- a-InGaZnO4 (low density, 5.24 g/cc), Zn atom (bonded to 4 O at 1.94 to 2.05 Å), non-defective cell, melt-quench realization 3: HSE06 on r²SCAN geometries (remark: such values missed their lab check; a learned potential made the glass) ⁶⁷Zn quadrupolar coupling constant C_Q 30.3 MHz